dried a-SiO2 with strained, exposed Si sites and 1.4 free OH/nm², reaction GeCl4 → GeCl3* + Cl* (opening one of the surface's Si-O bonds), 1.45 nm² supercell / r²SCAN+rVV10 (remark: one patch of a glass that a learned potential made; the slab has a lower form) / bond distance of the new Ge-O bond in the final state: 1.76 angstrom / bond distance of the new Cl-Si bond in the final state: 2.05 angstrom
β-Si3N4(0001) (6.0 OH/nm², 6.0 NH/nm²) after F substitution of 6.0 OH/nm², 1.50 nm² surface cell / HSE06//r²SCAN+rVV10 (remark: the starting surface has a lower form) / energy of the highest occupied electronic state in the slab's upper half, with the vacuum level at zero: -6.91 eV / vacuum-referenced CBM projected on the upper half of the slab: -0.90 eV